Crystal; Symmetry; Functional; Highest longitudinal-optic (LO) polar mode frequency [cm⁻¹]
Ag2AuAlF6; C2/m; r2SCAN; 667
FeTiTe; F-43m; r2SCAN; 363
delafossite CuRhO2; R-3m; r2SCAN; 720
Ba2YMoO6; C2/m; r2SCAN+U and HSE06; 754